DFT results

hybrid DFT (HSE06) run on interstitial H near the SiO2/Si(001) interface, 0.5 Å into the Si from interface 1, bonded to 1 O at charge +1, bonded to 1 Si at charge -1 (remark: one site in one model; shallow levels aren't counted; its depth differs with its charge) finished: stable charge with the Fermi level at the VBM of Si = 1 e, stable charge with the Fermi level at the CBM of Si = -1 e
HISS run on a Si vacancy with added 2 H near the interface of HfO2/SiO2 on Si(001), 3.0 Å into the Si from interface 1, the upper (001) face of Si against SiO2 (remark: one site in one model; shallow levels aren't counted) finished: stable charge with the Fermi level at the VBM of Si = 1 e, stable charge with the Fermi level at the CBM of Si = -1 e
HISS run on interstitial H near the Si4O5N2/Si(001) interface, 0.0 Å into the amorphous Si4O5N2 from interface 1, bonded to 1 Si at charge +1, bonded to 1 Si at charge -1 (remark: one site in one model; shallow levels aren't counted; includes a wider rearrangement of the stack; its rebonding leaves an atom further out short of a bond) finished: stable charge with the Fermi level at the VBM of Si = 1 e, stable charge with the Fermi level at the CBM of Si = -1 e
TASK run on N on the Si site near the interface of Si3N4 on Si(001), 4.3 Å into the Si from interface 1 (remark: one site in one model; shallow levels aren't counted) finished: stable charge with the Fermi level at the VBM of Si = 1 e, stable charge with the Fermi level at the CBM of Si = -1 e